Task: estimate the HISS result for KAuC₂ (P4₂/mmc) (biaxially strained by +2.4% in the (001) plane, cell otherwise fixed).
Answer: computed band gap 3.5 eV

Task: estimate the r²SCAN result for MoWO4 (P4/mmm) (remark: doubtful).
Answer: computed band gap 0.7 eV